Calculated properties

Formula  Symmetry  Theory  N(E_F) with SOC [per eV per atom]  E_coh with spin-orbit coupling [eV atom⁻¹]
TaMnZn  R-3m  r²SCAN  0.60  4.18